Computed values

uncovered β-Ga2O3 (010) surface, ordered monolayer of the amine C18H39N (R-NH2 → RNH2*, R = octadecyl), Γ = 2.91 molecules nm⁻², 2/cell by optB88-vdW on rev-vdW-DF2 geometries (remark: not checked against measurements; the uncoated surface has a lower, rebuilt form; includes a rearrangement of the surface) → per-molecule reaction energy ΔEr (from the uncoated surface and gaseous reactant, ΔEr < 0 favorable) -3.72 eV
clean rutile GeO2(110), ordered monolayer of the amine C12H27N (R-NH2 → RNH2*, R = dodecyl), Γ = 2.8 molecules nm⁻², 1/cell by BEEF-vdW on rev-vdW-DF2 geometries (remark: not checked against measurements; sensitive to the slab's thickness) → per-molecule reaction energy ΔEr (from the uncoated surface and gaseous reactant, ΔEr < 0 favorable) -2.11 eV
bare Pd(111), ordered monolayer of the phosphonic acid C12H27O3P (R-PO(OH)2 → RPO3H* + ½ H2, R = dodecyl), 5.09 molecules per nm², 1 per cell by r²SCAN+rVV10 on rev-vdW-DF2 geometries (remark: not checked against measurements; r2SCAN+rVV10's magnetism here may be an artefact) → per-molecule reaction energy ΔEr (from the uncoated surface and gaseous reactant, ΔEr < 0 favorable) -2.02 eV, bare-substrate work function 5.34 eV
clean GaN(10-10) surface, ordered monolayer of the thiol C6H6S (R-SH → RS* + H*, R = phenyl, H* on a surface anion), Γ = 2.43 molecules nm⁻², 2/cell by BEEF-vdW on rev-vdW-DF2 geometries (remark: not checked against measurements) → per-molecule reaction energy ΔEr (from the uncoated surface and gaseous reactant, ΔEr < 0 favorable) -2.75 eV
clean rutile TiO2(110), ordered monolayer of the sulfonic acid C12H26O3S (R-SO3H → RSO3* + H*, R = dodecyl, H* on a surface anion), Γ = 5.23 molecules nm⁻², 2/cell by optB88-vdW on rev-vdW-DF2 geometries (remark: not checked against measurements; sensitive to the slab's thickness; not every molecule is bonded to the surface; protons moved, so the layer isn't quite the equation's product) → per-molecule reaction energy ΔEr (from the uncoated surface and gaseous reactant, ΔEr < 0 favorable) -2.97 eV
bare AlN(10-10), ordered monolayer of the phosphonic acid C6H7O3P (R-PO(OH)2 → RPO3H* + H*, R = phenyl, H* on a surface anion), 4.32 molecules per nm², 2 per cell by r²SCAN+rVV10 on rev-vdW-DF2 geometries (remark: not checked against measurements; protons moved, so the layer isn't quite the equation's product; the molecules pull a cation off the surface, and may etch it) → per-molecule reaction energy ΔEr (from the uncoated surface and gaseous reactant, ΔEr < 0 favorable) -6.26 eV
bare Ir(111) surface, ordered monolayer of the phosphonic acid C12H24F3O3P (R-PO(OH)2 → RPO3H* + ½ H2, R = 12,12,12-trifluorododecyl), Γ = 3.14 molecules nm⁻², 1/cell by r²SCAN+rVV10 on rev-vdW-DF2 geometries (remark: not checked against measurements; a thicker slab probably binds a little more strongly) → per-molecule reaction energy ΔEr (from the uncoated surface and gaseous reactant, ΔEr < 0 favorable) -2.49 eV
bare Ta(110) surface, ordered monolayer of the carboxylic acid C7H5F9O2 (R-COOH → RCOO* + ½ H2, R = 1H,1H,2H,2H-perfluorohexyl), Γ = 3.26 molecules nm⁻², 1/cell by BEEF-vdW on rev-vdW-DF2 geometries (remark: not checked against measurements; a carboxylate has bent over, and binds through its carbon too) → per-molecule reaction energy ΔEr (from the uncoated surface and gaseous reactant, ΔEr < 0 favorable) -3.69 eV
Ta-terminated (0001) face of θ-TaN, ordered monolayer of the carboxylic acid C11H5F17O2 (R-COOH → RCOO* + ½ H2, R = 1H,1H,2H,2H-perfluorodecyl), Γ = 2.69 molecules nm⁻², 1/cell by rev-vdW-DF2 (remark: not checked against measurements; the uncoated surface has a lower, rebuilt form; a carboxylate has bent over, and binds through its carbon too) → per-molecule reaction energy ΔEr (from the uncoated surface and gaseous reactant, ΔEr < 0 favorable) -4.05 eV, area-normalized reaction energy with respect to the uncoated substrate and the vapor (negative values favorable) -10.9 eV/nm²
bare Co(0001), ordered monolayer of the thiol C12H10S (R-SH → RS* + ½ H2, R = biphenyl-4-yl), 4.76 molecules per nm², 2 per cell by optB88-vdW on rev-vdW-DF2 geometries (remark: not checked against measurements) → per-molecule reaction energy ΔEr (from the uncoated surface and gaseous reactant, ΔEr < 0 favorable) -2.51 eV
bare Pt(111) surface, ordered monolayer of the sulfonic acid C6H6O3S (R-SO3H → RSO3* + ½ H2, R = phenyl), Γ = 5 molecules nm⁻², 2/cell by rev-vdW-DF2 (remark: not checked against measurements; includes a rearrangement of the surface) → per-molecule reaction energy ΔEr (from the uncoated surface and gaseous reactant, ΔEr < 0 favorable) -0.77 eV, area-normalized reaction energy with respect to the uncoated substrate and the vapor (negative values favorable) -3.9 eV/nm²
bare tetragonal SrTiO3(001), TiO2-ended, ordered monolayer of the phosphonic acid C10H6F17O3P (R-PO(OH)2 → RPO3H* + H*, R = 1H,1H,2H,2H-perfluorodecyl, H* on a surface anion), Γ = 2.2 molecules nm⁻², 2/cell by optB88-vdW on rev-vdW-DF2 geometries (remark: not checked against measurements) → per-molecule reaction energy ΔEr (from the uncoated surface and gaseous reactant, ΔEr < 0 favorable) -4.13 eV